amorphous oxide with a metal composition of In:Ga:Zn = 2:1:2, 14 Ga atoms, no defects, quench #3 by LAK on r2SCAN geometries (remark: such values missed their lab check; a learned potential made the glass) → site-averaged absolute value of C_Q for ⁷¹Ga (all Ga sites) 16.0 MHz, ⟨abs(C_Q)⟩ of ⁷¹Ga over the 10 sites with 4 Ga–O bonds each 17.7 MHz, ⟨abs(C_Q)⟩ of ⁷¹Ga over the 4 sites with 5 Ga–O bonds each 11.6 MHz